{"compound": "NaIBr6", "space_group": "No. 148", "method": "r2SCAN meta-GGA", "elastic stiffness c33 [GPa]": 23.73, "elastic stiffness c44 [GPa]": 6.12, "Poisson's ratio from the Hill-averaged bulk and shear moduli": 0.292, "polycrystalline longitudinal elastic wave velocity vl [km s⁻¹]": 2.281, "aggregate shear-wave velocity VS [km s⁻¹]": 1.236, "Debye temperature ΘD from the average sound velocity [K]": 127.7}
{"compound": "KCd2GaSe4", "space_group": "No. 82", "method": "DFT (PBEsol)", "elastic stiffness c33 [GPa]": 57.26, "elastic stiffness c44 [GPa]": 0.32, "Poisson's ratio from the Hill-averaged bulk and shear moduli": 0.464}
{"compound": "RaPdO3", "space_group": "P63mc", "method": "DFT (PBEsol)", "elastic stiffness c33 [GPa]": 181.8, "elastic stiffness c44 [GPa]": 13.79, "Poisson's ratio from the Hill-averaged bulk and shear moduli": 0.315, "polycrystalline longitudinal elastic wave velocity vl [km s⁻¹]": 3.617, "aggregate shear-wave velocity VS [km s⁻¹]": 1.881, "Debye temperature ΘD from the average sound velocity [K]": 251.3}
{"compound": "Zn6S3SeTe2", "space_group": "No. 156", "method": "DFT (PBEsol)", "elastic stiffness c33 [GPa]": 121.7, "elastic stiffness c44 [GPa]": 23.81, "Poisson's ratio from the Hill-averaged bulk and shear moduli": 0.304, "polycrystalline longitudinal elastic wave velocity vl [km s⁻¹]": 4.480, "aggregate shear-wave velocity VS [km s⁻¹]": 2.379, "Debye temperature ΘD from the average sound velocity [K]": 280.3}
{"compound": "CuAlSe2", "space_group": "P42/m", "method": "DFT (PBEsol)", "elastic stiffness c33 [GPa]": 50.87, "elastic stiffness c44 [GPa]": 2.53, "Poisson's ratio from the Hill-averaged bulk and shear moduli": 0.302, "polycrystalline longitudinal elastic wave velocity vl [km s⁻¹]": 2.311, "aggregate shear-wave velocity VS [km s⁻¹]": 1.232, "Debye temperature ΘD from the average sound velocity [K]": 140.5}
{"compound": "Ir2Cu2Pt", "space_group": "No. 12", "method": "DFT (PBEsol)", "remark": "doubtful: it relaxed to a cell whose proportions differ from the given one's by over 8%", "elastic stiffness c33 [GPa]": 423.4, "elastic stiffness c44 [GPa]": 83.70, "Poisson's ratio from the Hill-averaged bulk and shear moduli": 0.310, "polycrystalline longitudinal elastic wave velocity vl [km s⁻¹]": 4.916, "aggregate shear-wave velocity VS [km s⁻¹]": 2.580, "Debye temperature ΘD from the average sound velocity [K]": 362.0}
{"compound": "CaCuAl6", "space_group": "No. 123", "method": "DFT (PBEsol)", "elastic stiffness c33 [GPa]": 131.0, "elastic stiffness c44 [GPa]": 54.67, "Poisson's ratio from the Hill-averaged bulk and shear moduli": 0.246, "polycrystalline longitudinal elastic wave velocity vl [km s⁻¹]": 6.711, "aggregate shear-wave velocity VS [km s⁻¹]": 3.895, "Debye temperature ΘD from the average sound velocity [K]": 486.1}
{"compound": "SrCaRu2Ge2", "space_group": "P4mm", "method": "DFT (PBEsol)", "elastic stiffness c33 [GPa]": 55.98, "elastic stiffness c44 [GPa]": 26.92, "direction-averaged Drude plasma frequency [eV]": 1.714, "basal-plane Drude plasma energy ħω_p [eV]": 2.009, "intraband plasma energy for polarisation parallel to the c axis [eV]": 0.859, "ρ0λ averaged over transport directions [10⁻¹⁶ Ω m²]": 48.49}
{"compound": "SrPbCd2O2S2", "space_group": "No. 156", "method": "rVV10", "elastic stiffness c33 [GPa]": 86.06, "elastic stiffness c44 [GPa]": 21.58, "Poisson's ratio from the Hill-averaged bulk and shear moduli": 0.339}
{"compound": "Ir2Si3", "space_group": "No. 164", "method": "HSE06 hybrid DFT", "elastic stiffness c33 [GPa]": 319.4, "elastic stiffness c44 [GPa]": 76.03, "Poisson's ratio from the Hill-averaged bulk and shear moduli": 0.378, "polycrystalline longitudinal elastic wave velocity vl [km s⁻¹]": 5.368, "aggregate shear-wave velocity VS [km s⁻¹]": 2.378, "Debye temperature ΘD from the average sound velocity [K]": 328.8}
{"compound": "Pt2CuGa2", "space_group": "No. 164", "method": "DFT (PBEsol)", "elastic stiffness c33 [GPa]": 265.2, "elastic stiffness c44 [GPa]": 33.24, "Poisson's ratio from the Hill-averaged bulk and shear moduli": 0.409, "polycrystalline longitudinal elastic wave velocity vl [km s⁻¹]": 4.045, "aggregate shear-wave velocity VS [km s⁻¹]": 1.588, "Debye temperature ΘD from the average sound velocity [K]": 214.4}
{"compound": "MgLaPd2Ge2", "space_group": "No. 164", "method": "DFT (PBEsol)", "elastic stiffness c33 [GPa]": 141.2, "elastic stiffness c44 [GPa]": 44.45, "direction-averaged Drude plasma frequency [eV]": 4.810, "basal-plane Drude plasma energy ħω_p [eV]": 5.119, "intraband plasma energy for polarisation parallel to the c axis [eV]": 4.125, "ρ0λ averaged over transport directions [10⁻¹⁶ Ω m²]": 12.30}
{"compound": "Nb4Ag3", "space_group": "No. 191", "method": "DFT (PBEsol)", "elastic stiffness c33 [GPa]": 304.7, "elastic stiffness c44 [GPa]": 53.97, "Poisson's ratio from the Hill-averaged bulk and shear moduli": 0.334, "polycrystalline longitudinal elastic wave velocity vl [km s⁻¹]": 5.211, "aggregate shear-wave velocity VS [km s⁻¹]": 2.603, "Debye temperature ΘD from the average sound velocity [K]": 336.4}
{"compound": "ScAgS2", "space_group": "No. 113", "method": "DFT (PBEsol)", "elastic stiffness c33 [GPa]": 109.2, "elastic stiffness c44 [GPa]": 43.43, "highest Γ-point phonon frequency of the simulation cell [cm⁻¹]": 310.8, "Poisson's ratio from the Hill-averaged bulk and shear moduli": 0.298, "polycrystalline longitudinal elastic wave velocity vl [km s⁻¹]": 5.173, "aggregate shear-wave velocity VS [km s⁻¹]": 2.774}
{"compound": "HfNbSe2Te2", "space_group": "No. 164", "method": "rVV10", "elastic stiffness c33 [GPa]": 49.40, "elastic stiffness c44 [GPa]": 15.29, "Poisson's ratio from the Hill-averaged bulk and shear moduli": 0.236}
{"compound": "LaMo2Ga2C", "space_group": "No. 123", "method": "DFT (PBEsol)", "elastic stiffness c33 [GPa]": 223.0, "elastic stiffness c44 [GPa]": 91.23, "Poisson's ratio from the Hill-averaged bulk and shear moduli": 0.241, "polycrystalline longitudinal elastic wave velocity vl [km s⁻¹]": 6.044, "aggregate shear-wave velocity VS [km s⁻¹]": 3.532, "Debye temperature ΘD from the average sound velocity [K]": 454.8}
{"compound": "Ti2Ta5Mo", "space_group": "I4/mmm", "method": "DFT (PBEsol)", "elastic stiffness c33 [GPa]": 257.8, "elastic stiffness c44 [GPa]": 55.84, "Poisson's ratio from the Hill-averaged bulk and shear moduli": 0.367, "polycrystalline longitudinal elastic wave velocity vl [km s⁻¹]": 4.427, "aggregate shear-wave velocity VS [km s⁻¹]": 2.026, "Debye temperature ΘD from the average sound velocity [K]": 264.7}
{"compound": "Sr2Ni3P4", "space_group": "No. 115", "method": "DFT (PBEsol)", "elastic stiffness c33 [GPa]": 180.3, "elastic stiffness c44 [GPa]": 81.72, "Poisson's ratio from the Hill-averaged bulk and shear moduli": 0.229, "polycrystalline longitudinal elastic wave velocity vl [km s⁻¹]": 6.154, "aggregate shear-wave velocity VS [km s⁻¹]": 3.650, "Debye temperature ΘD from the average sound velocity [K]": 475.9}
{"compound": "Cr2MoRu", "space_group": "R-3m", "method": "DFT (PBEsol)", "elastic stiffness c33 [GPa]": 436.0, "elastic stiffness c44 [GPa]": 107.7, "highest Γ-point phonon frequency of the simulation cell [cm⁻¹]": 237.4, "Poisson's ratio from the Hill-averaged bulk and shear moduli": 0.333, "polycrystalline longitudinal elastic wave velocity vl [km s⁻¹]": 6.677, "aggregate shear-wave velocity VS [km s⁻¹]": 3.343}
{"compound": "SrRh4P3", "space_group": "No. 123", "method": "DFT (PBEsol)", "elastic stiffness c33 [GPa]": 120.5, "elastic stiffness c44 [GPa]": 49.46, "Poisson's ratio from the Hill-averaged bulk and shear moduli": 0.269, "polycrystalline longitudinal elastic wave velocity vl [km s⁻¹]": 5.296, "aggregate shear-wave velocity VS [km s⁻¹]": 2.978, "Debye temperature ΘD from the average sound velocity [K]": 390.1}
{"compound": "Ti4IrZn", "space_group": "P4/mmm", "method": "HSE06 hybrid DFT", "elastic stiffness c33 [GPa]": 175.3, "elastic stiffness c44 [GPa]": 141.4, "Poisson's ratio from the Hill-averaged bulk and shear moduli": 0.245, "polycrystalline longitudinal elastic wave velocity vl [km s⁻¹]": 5.966, "aggregate shear-wave velocity VS [km s⁻¹]": 3.466, "Debye temperature ΘD from the average sound velocity [K]": 457.6}
{"compound": "LaZnSi", "space_group": "No. 109", "method": "HISS", "elastic stiffness c33 [GPa]": 192.8, "elastic stiffness c44 [GPa]": 69.12, "Poisson's ratio from the Hill-averaged bulk and shear moduli": 0.183, "polycrystalline longitudinal elastic wave velocity vl [km s⁻¹]": 5.470, "aggregate shear-wave velocity VS [km s⁻¹]": 3.408, "Debye temperature ΘD from the average sound velocity [K]": 396.1}
{"compound": "Rb2ZnSiTe4", "space_group": "No. 121", "method": "PBE0", "elastic stiffness c33 [GPa]": 57.14, "elastic stiffness c44 [GPa]": 7.78, "Poisson's ratio from the Hill-averaged bulk and shear moduli": 0.263, "polycrystalline longitudinal elastic wave velocity vl [km s⁻¹]": 2.570, "aggregate shear-wave velocity VS [km s⁻¹]": 1.458, "Debye temperature ΘD from the average sound velocity [K]": 148.1}
{"compound": "GaAu2Cu9", "space_group": "P-3m1", "method": "DFT (PBEsol)", "elastic stiffness c33 [GPa]": 255.6, "elastic stiffness c44 [GPa]": 42.31, "Poisson's ratio from the Hill-averaged bulk and shear moduli": 0.369, "polycrystalline longitudinal elastic wave velocity vl [km s⁻¹]": 4.464, "aggregate shear-wave velocity VS [km s⁻¹]": 2.034, "Debye temperature ΘD from the average sound velocity [K]": 293.4}